First-principles data

Compound & Space group & Functional & ρλ along the worst axis [×10⁻¹⁶ Ω m²] \\
\hline
Zn$_{3}$Au$_{2}$Ag & Cmmm, No. 65 & r²SCAN & 11.7 \\
ScHfB4 & P6/mmm & r²SCAN & 12.8 \\